First-principles data

formula  symmetry  case  theory  remark  result
the reaction Pt(CH3)3(Cp)* → Pt(CH2)(CH3)2(Cp)* + H* on Si-terminated PtSi(011) (axes b < a < c) precovered with 17.7 Pt per nm²  -  1.58 nm² cell  harmonic transition-state theory on RPBE//rev-vdW-DF2  the barrier may be far too high, as the path may not begin at the reactant's lowest pose; may be too fast, as any rise to the separated fragments isn't counted  log10 of the reaction probability per incident gas molecule at 300 °C -10.5
Zr  P63/mmc  W on Zr's site at the prismatic ⟨a⟩ edge dislocation, Burgers vector 1/3⟨11-20⟩, line along [0001], glide plane (1-100), one defect per 10.2 Å of line  r²SCAN on PBEsol geometries  this method missed its lab check in other metals  binding energy to the dislocation (positive = attractive) 1.06 eV